Relaxed structures from a DFT study of the reaction Al(CH3)2Cl* → Al(CH3)2* + Cl* on Al-terminated Al3Ta(110) precovered with 7.2 Br per nm²

They can include metastable forms and reference structures, such as a clean host or a free molecule. Learned potentials proposed many of the starting structures, and made any amorphous part.

A slab (Al66Br10Ta18), relaxed in rev-vdW-DF2 with the first 48 atoms held:
94
Lattice="10.8783 0 0 -2.7196 12.8247 0 0 0 27.5" pbc="T T F"
Al 1.36 2.138 6
Al 4.079 2.138 6
Al 6.799 2.138 6
Al 9.518 2.138 6
Al -1.36 6.412 6
Al 1.36 6.412 6
Al 4.079 6.412 6
Al 6.799 6.412 6
Al -1.36 10.687 6
Al 1.36 10.687 6
Al 4.079 10.687 6
Al 6.799 10.687 6
Al 0 0 7.36
Ta 2.72 0 7.36
Al 5.439 0 7.36
Ta 8.159 0 7.36
Ta 0 4.275 7.36
Al 2.72 4.275 7.36
Ta 5.439 4.275 7.36
Al 8.159 4.275 7.36
Al 0 8.55 7.36
Ta 2.72 8.55 7.36
Al 5.439 8.55 7.36
Ta 8.159 8.55 7.36
Al 1.36 2.138 8.72
Al 4.079 2.138 8.72
Al 6.799 2.138 8.72
Al 9.518 2.138 8.72
Al -1.36 6.412 8.72
Al 1.36 6.412 8.72
Al 4.079 6.412 8.72
Al 6.799 6.412 8.72
Al -1.36 10.687 8.72
Al 1.36 10.687 8.72
Al 4.079 10.687 8.72
Al 6.799 10.687 8.72
Ta 0 0 10.079
Al 2.72 0 10.079
Ta 5.439 0 10.079
Al 8.159 0 10.079
Al 0 4.275 10.079
Ta 2.72 4.275 10.079
Al 5.439 4.275 10.079
Ta 8.159 4.275 10.079
Ta 0 8.55 10.079
Al 2.72 8.55 10.079
Ta 5.439 8.55 10.079
Al 8.159 8.55 10.079
Al 6.805 2.145 11.395
Al 9.531 2.137 11.428
Al 4.073 2.151 11.434
Al 1.343 6.388 11.397
Al 4.086 6.41 11.405
Al -1.365 10.7 11.39
Al 6.774 10.697 11.404
Al 1.36 2.134 11.451
Al 6.819 6.458 11.454
Al -1.359 6.44 11.596
Al 4.064 10.645 11.573
Al 1.354 10.651 11.579
Ta 5.47 4.295 12.738
Ta 2.684 8.42 12.721
Ta 2.728 0.04 12.771
Ta 8.143 0.019 12.766
Ta 0.008 4.219 12.782
Ta 8.117 8.658 12.789
Al 0.004 0.037 12.924
Al 5.434 0.007 12.863
Al 8.182 4.303 12.94
Al 5.401 8.549 12.94
Al -0.015 8.591 12.907
Al 2.728 4.255 12.951
Al 6.803 2.18 14.02
Al 1.265 6.396 14.062
Al 3.986 6.404 14.114
Al 6.781 10.733 14.077
Al -1.331 10.752 14.064
Al 9.498 2.093 14.15
Al 4.134 2.187 14.151
Al 6.652 6.321 14.181
Al 1.388 2.126 14.264
Al 4.389 11.837 15.003
Al 1.029 11.91 15.012
Br 2.71 9.823 15.068
Al -0.826 4.919 15.192
Br 8.517 7.433 15.265
Br -0.162 1.316 16.211
Br 3.074 2.833 16.282
Br 5.103 6.666 16.302
Br -0.567 10.705 16.518
Br 6.002 10.697 16.522
Br 0.838 6.256 16.557
Br 2.769 12.789 16.707
Br 8.532 4.192 16.823
